DFT results

Experimentally, MnSe2 (cubic, Pa-3) has an ordered moment of 5 μB (for Mn, 4.2 K). According to HSE06, MnSe2 (manganese diselenide) in No. 205 has a largest spin moment on one atom of 1.197 μB.

At the SevenNet-l3i5 (machine-learned potential) level, ZrGeO4 in Cmmm shows a lowest optical phonon at the zone centre (negative if imaginary) of 139.4 cm⁻¹.

At the LDA level, TiPt4Te6Se4 in P3m1 (remark: doubtful: it includes the strain energy of another functional's geometry) shows an energy of formation of -0.41 eV per atom.

According to SevenNet-0 (machine-learned potential), Ga8P3As2Sb3 in Pm (+2.4% biaxial strain in the (100) plane) has a volume of 25.2 Å³ per atom.

According to RPBE, Lu2HfSiO7 in No. 8 has a calculated band gap of 4.61 eV.

At the r²SCAN level, Cu6GaPb in No. 25 (-3% uniaxial deformation along [100]) shows a density of states within about 0.2 eV of the Fermi level of 0.275 states/eV per atom.

At the SevenNet-l3i5+D3(BJ) (machine-learned potential) level, NaBaCeSbO6 in F-43m shows a volume of 15.0 Å³ per atom.

According to r²SCAN, In2Al3P2As3 in No. 160 (external pressure of 4 GPa) has a volume of 22.8 Å³ per atom.

At the PBE level, LiAu (lithium auride) in No. 166 shows a density of states within about 0.2 eV of the Fermi level of 0.301 states/eV per atom, a mean Fermi velocity of 9.822 10⁵ m/s and an energy relative to the CsCl type structure of 136.7 meV/atom.

At the PBE+D3(BJ) level, TaNb2Se6 in No. 12 (-3% (001) biaxial strain) shows a volume of 20.0 Å³ per atom.

At the PBEsol level, LiSbTe2 in No. 123 shows a volume of 27.3 Å³ per atom.

According to GFN1-xTB (tight binding), SiGe7 in No. 215 (+2% (110) biaxial strain) has a lowest optical phonon at the zone centre (negative if imaginary) of 65.91 cm⁻¹.